Calculated properties

Rh(111) with no preadsorbed species, band of the symmetric Hf-Cl stretch of Cl bonded to Hf and Rh (one mode per cell) at the reacting site after the step HfCl4 → HfCl3* + Cl*, simulation cell of 1.0 nm²; r2SCAN+rVV10 (remark: noisy force constants; the product may have lower forms); axial component of the bond's Cartesian interatomic force constant: 9.6 eV/Å²